DFT results

Compound  Symmetry  Method  Remark  E_form [eV/atom]
HfSe3  P21/m  BEEF-vdW  -  -0.99
InGa4NAs4  R3m  LAK  doubtful: it includes the strain energy of another functional's geometry  -0.36
Zr2VC2N  I4/mmm  HSE06 hybrid DFT  -  -1.03
KAgAcScSe4  P2/m  HSE06 hybrid DFT  -  -1.59
Sr2CdO2ClBr  I4mm  DFT (PBEsol)  -  -2.13
LaPd4Zn2  I4/mmm  r2SCAN meta-GGA  -  -0.67
V3PtB4  Pmmm  BLYP  doubtful: it includes the strain energy of another functional's geometry  -0.60
Al3BN3Sb  P3m1  HSE06 hybrid DFT  -  -0.62
In2Al2NSb3  R3m  MACE-MPA-0 (machine-learned potential)  -  0.06
Mn2CoPt9  P-3m1  DFT (PBEsol)  not the ground state  -0.21
InNbO4  F-43m  r2SCAN meta-GGA  -  -2.30
Y3HfAl8  P3m1  BEEF-vdW  -  -0.49
HgSnS  Pmn21  r2SCAN meta-GGA  -  -0.29
BaPt3B2  P6/mmm  r2SCAN meta-GGA  -  -0.43
ordered MgS0.6Te0.4  I-4m2  MACE-MPA-0 (machine-learned potential)  -  -1.18
Sc3InS6  R3  WC  -  -1.60